compound	space group	system	functional	remark	result
hydroxylated MgO(111), with 13.1 bridging OH per nm²	-	band of the skeletal bend at N bonded to two C and Hf (mixed with the antisymmetric Hf-N stretch of N bonded to two C and Hf; rock of CH3 bonded to N; one mode per cell) at the reacting site after the step O-H* + Hf(NMe2)4 → O-Hf(NMe2)3* + HNMe2, 0.9 nm² per periodic cell	r2SCAN+rVV10	such values missed their lab check in r2SCAN+rVV10; the product may have lower forms	harmonic frequency 509 cm-1; harmonic frequency with H replaced by D 437 cm-1
reaction Cu(P(CH3)3)(Cp)* → Cu(cyclo[CCHCHCHCH])(P(CH3)3)* + H* on Al-terminated θ-CuAl2(001) precovered with 16.4 H per nm²	-	slab cell with a surface area of 1.83 nm²	rev-vdW-DF2	the surface itself rearranges; the layer rearranges into a higher form than its reference, and a lower one may exist; may include a further rebuilding of the surface	C–H distance in the transition state, breaking bond 1.61 Å; transition-state imaginary-mode wavenumber with immobile slab atoms, sign dropped 1027 cm-1; zero-point vibrational energy correction to the forward reaction barrier -0.20 eV
single Y adatom on the Ti(0001) surface	-	-	RPBE	the same calculation in r2SCAN+rVV10 missed its lab check on barriers	minimum activation energy for surface diffusion by hopping 0.057 eV
amorphous In-Ga-Zn oxide (In:Ga:Zn = 4:2:3)	-	In atom (neighbours O at 2.02, 2.06, 2.14, 2.15 and 2.25 Å; nearest metal In at 3.26 Å; 4.81 Å from the defect) at an O vacancy with one H 3.5 Å away (charge 0; as H on metal; the missing O was bonded to 1 In, 1 Ga and 2 Zn; the metals nearest to the vacant site are In at 1.7 Å, In at 2.2 Å, In at 2.3 Å, Zn at 2.9 Å and Ga at 3.4 Å)	r2SCAN	a learned potential made the glass; this form is never the stable one in HSE06	local s spin magnetization inside the PAW sphere 0.003 electrons; spin-up minus spin-down p occupancy of the atom's PAW sphere 0.002 electrons; net spin of d character in the atom's projector augmented-wave sphere 0.001 electrons
non-crystalline In-Zn oxide of metal composition In:Zn = 2:1	-	O atom (bonded to 4 In; 2.89 Å from the defect) at an O vacancy holding one H (charge +1; as H on metal; the missing O was bonded to 1 In and 2 Zn; nearest metals Zn at 1.9 Å, In at 1.9 Å, Zn at 2.4 Å, In at 3.4 Å and In at 3.5 Å)	HSE06 on r2SCAN geometries	such values missed their lab check; a learned potential made the glass	C_Q(¹⁷O) 1.30 MHz
CH3(ads) on NiAl(100) with Al termination	-	-	rev-vdW-DF2	this method missed its lab check	E_ads (negative if bound) -2.71 eV; reaction energy of formation from gaseous CH4 and gaseous H2 -0.25 eV
bare α-Al2O3(0001)	-	C atom (bonded to 3 H and Al, and to Al of the surface) of intact adsorbed AlMeCl2, coverage 0.73 per nm²	r2SCAN+rVV10	-	min. C-H bond distance 1.09 Å; distance from C to its farthest bonded H neighbor 1.12 Å; d_C-Al 2.16 Å; C–Al(surf) bond length 2.14 Å; perpendicular height above the outermost heavy atom of the adsorbate-free substrate 2.3 Å
bare WC(0001), ending in W	-	ordered monolayer of the carboxylic acid C9H18O2 (R-COOH → RCOO* + ½ H2, R = octyl), coverage 3.9 molecules nm⁻², 2 per surface cell	r2SCAN+rVV10 on rev-vdW-DF2 geometries	this kind of calculation missed its lab check; such changes were mostly too negative; a carboxylate has bent over, and binds through its carbon too	Φ_coated − Φ_uncoated -1.55 eV
Mo2C (dimolybdenum carbide)	Pbcn, #60	O_{i} center, additional low-energy O_i geometry, neighbours Mo ×6 and C ×2, nearest pristine-lattice Mo site at 2.04 Å	PBEsol on rescaled r2SCAN geometries	not checked against measurements; the lowest interstitial has a host atom off its site, which may take a high barrier to reach	energy above the r2SCAN most stable configuration, 4-fold Mo-coordinated O with host C shifted from its lattice positions, ZPE not included 0.10 eV
Ni2Si (dinickel silicide)	Pnma, #62	S hopping between interstitial positions	RPBE on rescaled r2SCAN geometries	not checked against measurements; the small cell strains the interstitial, raising its energy; the small cell strains the saddle, raising its energy; an unconverged hop may be higher	E_m along [010] (no ZPE) 0.14 eV; ZPE-corrected migration barrier in the [010] direction (ZPE from r2SCAN) 0.13 eV
O diffusion along the Ru(0001)/Ti-terminated TiN(111) coincidence interface	-	16:13 coincidence cell, rotation angle 13.9°, TiN strained by 0.3% and 0.3%	PBEsol	the same calculation in r2SCAN missed its lab check; an idealized interface	energy of substitutional O relative to the lowest-energy O configuration there 1.52 eV; relative energy of interstitial O, referenced to the most stable O state there 0.00 eV
Co (cobalt)	P63/mmc, #194	substrate-free layer, 2.38 nm thick, parallel to the (0001) plane, 12-monolayer film, J ∥ [1-100], 300 K	PBEsol	not checked against measurements	ballistic conductance per unit width for a Fermi level shift of -0.2 eV 33.1 G₀/nm; ballistic conductance per unit width for a Fermi level shift of -0.1 eV 33.6 G₀/nm; ballistic conductance per unit width for a Fermi level shift of +0.1 eV 35.6 G₀/nm; ballistic conductance per unit width for a Fermi level shift of +0.2 eV 36.9 G₀/nm
gaseous BCl2(OEt)	-	name: dichloro(ethoxy)borane	G0W0@ωB97X-D3(BJ)//ωB97X-D3(BJ)	-	ionisation energy of occupied level 7, counted from the highest, degenerate levels grouped 13.7 eV; ionisation energy of occupied level 8, counted from the highest, degenerate levels grouped 14.4 eV; ionisation energy of occupied level 9, counted from the highest, degenerate levels grouped 15.0 eV; ionisation energy of occupied level 10, counted from the highest, degenerate levels grouped 15.7 eV; ionisation energy of occupied level 11, counted from the highest, degenerate levels grouped 16.4 eV; ionisation energy of occupied level 12, counted from the highest, degenerate levels grouped 17.1 eV
the aqueous conversion of [TiO(C3H4O3)(OH)2]²⁻ (distorted trigonal bipyramidal, singlet, ligand bound by 1 alcohol O and 1 carboxyl O) to [Ti(C3H4O3)(OH)4]²⁻ (octahedral, singlet, ligand bound by 1 alcohol O and 1 carboxyl O)	-	balanced by liquid water; ligand, in any protonation state: L-lactate	r2SCAN-D4/SMD//B3LYP-D4 with no outer waters	not checked against measurements	standard-state Gibbs free energy change (25 °C) 6.8 kJ/mol
monoclinic zirconia	P21/c, #14	(Ge_{Zr}–Si_{Zr}) defect complex, charge +1, C1 symmetry, local vibrational mode: the highest of 3, mainly a stretch of O-Si	r2SCAN	-	modal KE fraction (O neighbour, 1.64 Å from defect Si) 0.64; kinetic energy distribution (KED) fraction for the Si atom in the defect 0.25; modal KE fraction (O neighbour, 1.68 Å from defect Si) 0.05
reaction MoH2(Cp)* → MoH(Cp)* + H* on Mo(110)	-	-	harmonic transition-state theory on RPBE//rev-vdW-DF2	an adsorbate's ring lies on the surface, and has nearly left its metal	log10(k_rev/s⁻¹) at 300 °C, per site at unit coverages 13.1
gaseous WEtCl5	-	name: pentachloro(ethyl)tungsten	binary-encounter-Bethe (BEB) theory on G0W0 levels//ωB97X-D3(BJ)	not checked against measurements	total electron impact ionisation cross-section at 12 eV 0.698 Å²; total electron impact ionisation cross-section at 15 eV 4.16 Å²; total electron impact ionisation cross-section at 20 eV 11.2 Å²; total electron impact ionisation cross-section at 30 eV 20.5 Å²; total electron impact ionisation cross-section at 50 eV 27.4 Å²; total electron impact ionisation cross-section at 70 eV 28.5 Å²
amorphous phase of In-Ga-Zn-O with 5:1:3 cation stoichiometry	-	O atom (bonded to 1 In, 1 Ga and 2 Zn; 3.21 Å from the defect) at an O vacancy holding one H (charge -1; as H on metal; the missing O was bonded to 2 In and 2 Zn; nearest metals In at 1.7 Å, In at 2.0 Å, Zn at 2.3 Å, Zn at 2.9 Å and Ga at 3.6 Å)	r2SCAN	not checked against measurements; a learned potential made the glass; it may ionize in a larger cell; metals trap two of the electrons, and in HSE06 such forms are almost never as stable as charge +1; without the cell's charged background, about 0.2 eV higher per unit of positive charge; with the core hole its sign may differ	initial-state O 1s binding energy relative to the average for oxygen in the defect-free film 0.05 eV; O 1s BE shift (initial state only, same atom, defective minus pristine) 0.27 eV
interstitial H in amorphous In-Ga-Sn-Zn oxide (In:Ga:Sn:Zn = 2:1:1:2)	-	-	HISS	a learned potential made the glass; not checked against measurements	σ_sites of the minimum single-hop proton hopping barrier to another O, q = +1 0.30 eV
the reaction WOCl4* → WCl4* + O* on Si-terminated tetragonal WSi2(112) precovered with 12.1 O per nm²	-	1.24 nm² cell	harmonic transition-state theory on rev-vdW-DF2	this method missed its lab check on clean surfaces' barriers; the barrier may be far too high, as the path may not begin at the reactant's lowest pose; the surface itself rearranges; the layer rearranges into a higher form than its reference, and a lower one may exist; may include a further rebuilding of the surface; may be too fast, as any rise to the separated fragments isn't counted	log10 γ (reaction probability per gas-phase collision with the surface, no blocking by the layer, 300 °C) -14.1
hydroxylated (001) surface of monoclinic HfO2 with 7.6 bridging OH groups per nm²	-	Cl atom (bonded to Cl, and to Hf of the surface; accepting an H bond from O) of intact adsorbed Cl2, adsorbed at a surface density of 0.95 × 10¹⁴ per cm²	r2SCAN ΔSCF on r2SCAN+rVV10 geometries	not checked against measurements; less sure, as electrons probably drifted into a level that the hole pulls down	chemical shift ΔE_b of the chlorine 2p3/2 binding energy relative to chlorine bonded to chlorine in Cl2 vapour -2.03 eV; final-state effect on the chlorine 2p3/2 core-level shift from chlorine bonded to another Cl atom in an isolated Cl2 molecule -2.32 eV
Ni2Al3	P-3m1, #164	substrate-free layer, 0.8 nm thick, parallel to the (11-20) plane, 4-monolayer film, J ∥ [1-100], 300 K	r2SCAN	not checked against measurements	ballistic conductance per unit width G/W 7.09 G₀/nm; Sharvin conductance per unit area 0.687 ×10¹⁵ S/m²; ballistic G/A as a fraction of the bulk value 1.19; relative conductivity σ/σ_bulk (constant-τ approximation, same τ for both) 0.794
N on O's site near the interface of amorphous HfO2 on amorphous In3GaZn2O8	-	0.5 Å into the amorphous In3GaZn2O8 from interface 1	HISS	one site in one model; a metastable level in HSE06; includes a wider rearrangement of the stack; the same calculation in HSE06 missed its lab check	thermodynamic charge-state transition energy (+3/+2) measured from the valence band top of amorphous In3GaZn2O8 1.94 eV; thermodynamic charge-state transition energy (+2/+1) measured from the valence band top of amorphous In3GaZn2O8 2.08 eV
hydroxylated h-La2O3(0001) (10.0 OH nm⁻²)	-	band of the O-H stretch of OH bonded to two La (one mode per cell) at the reacting site after the step O-H* + MoO2Cl2 → O-MoO2Cl* + HCl, 1.2 nm² per periodic cell	r2SCAN+rVV10	such values missed their lab check in r2SCAN+rVV10; one of several forms of this termination; the product may have lower forms	harmonic frequency 3809 cm-1; Morse-estimated fundamental ν_01 3620 cm-1; harmonic frequency with H replaced by D 2773 cm-1
a free-standing (001) film of 10 cation layers cut from rutile (P42/mnm) TiO2	-	2×2 cell, with 3 × (O added as a peroxide) on each face per 84 Å² cell	r2SCAN+rVV10	not checked against measurements	cation sublattice layer spacing L1–L2 (L1 at the surface, both faces averaged) 1.051 Å; cation sublattice layer spacing L2–L3 (L1 at the surface, both faces averaged) 1.847 Å; cation sublattice layer spacing L3–L4 (L1 at the surface, both faces averaged) 1.192 Å; cation sublattice layer spacing L4–L5 (L1 at the surface, both faces averaged) 1.750 Å; cation sublattice layer spacing L5–L6 (L1 at the surface, both faces averaged) 1.225 Å
O-transfer step from adsorbed HCOOH to the Ir(100) surface, HCOOH* → CHOH* + O*	-	-	r2SCAN+rVV10//rev-vdW-DF2	not checked against measurements	energy of reaction with all species adsorbed separately -0.23 eV
elementary step *SiHCl3 → *SiCl3 + *H on the Ni/Si-terminated (010) facet of NiSi in the cell setting with b < a < c	-	-	RPBE//rev-vdW-DF2	the reactant is unbound in this method, so this means little; the top lies below the separated reactants or products	barrier height from the adsorbed reactant to the transition state -0.02 eV
the reaction Al(CH3)2Cl* → Al(CH3)Cl* + CH3* on Al/Ir-terminated IrAl(110) precovered with 15.6 Ir per nm²	-	1.02 nm² cell	RPBE//rev-vdW-DF2	a bond is so stretched that an adsorbate may be little more than its pieces; an adsorbed state may be short-lived; it may split as it lands; further bonds break past the saddle	barrier height from the adsorbed reactant to the transition state 0.05 eV
2H-aluminum nitride	-	Fe_{Al} center, charge -1, spin 2, about Cs symmetry, nucleus: Al with 4 N at 1.84 to 1.91 Å, 3.11 Å from the atom with the most spin, mean of 2 alike	r2SCAN on HSE06 geometries	-	²⁷Al C_Q -4.27 MHz; Voronoi spin population of the atom 0.010 electrons
Si2N2O	Cmc21	Sb on Si's site, net spin 1 μB at charge -2 and 0 μB at charge -3, in a metastable form at charge -2	r2SCAN	one charge is never the lowest (negative U); the same atoms are lower as another defect	mass-weighted structural difference ΔQ = (Σ m_i ΔR_i²)^½ between charge states -2 and -3 3.05 amu^½ Å; ΔR_max between charge states -2 and -3 0.46 Å
pre-reactive complex for the protonolysis reaction Hf(OH)3I + H2O → Hf(OH)4 + HI in the gas phase	-	total electron spin 0	r2SCAN-D4//ωB97X-D3(BJ)	not checked against measurements	H_rel (298 K, separated reactants as zero) -60.9 kJ/mol
β-Si3N4(0001) with Si–H and NH densities of 6.0 and 6.0 nm⁻²	-	one impact of a neutral 50 eV Ar atom, incidence ⊥ surface, H 0.10 Å off the incident axis at height 0.6 Å, N 0.53 Å off it at depth 0.2 Å, slab T = 0 K, depth from the top host atom (+ below, − above)	r2SCAN molecular dynamics	one trajectory, not a mean	projectile depth position (t = 0.8 fs) -3.58 Å; projectile depth position (t = 5 fs) -2.93 Å; projectile depth position (t = 9.2 fs) -2.28 Å; projectile depth position (t = 13.4 fs) -1.65 Å; projectile depth position (t = 16.6 fs) -1.22 Å; projectile depth position (t = 18.1 fs) -1.04 Å